a rearranged form of bare C54-TiSi2(001), after adsorbing 5.1 H per nm², 1.57 nm² cell by r²SCAN+rVV10 (remark: from a provisional projection) -> mean ICOHP before surface modification of the Ti–Si and Ti–Ti backbonds that stay unbroken (surface Ti that binds 1 of the added H atoms) -1.84 eV, mean ICOHP of the unbroken Ti–Si and Ti–Ti backbonds after surface modification (surface Ti bound to 1 of the added H atoms) -1.70 eV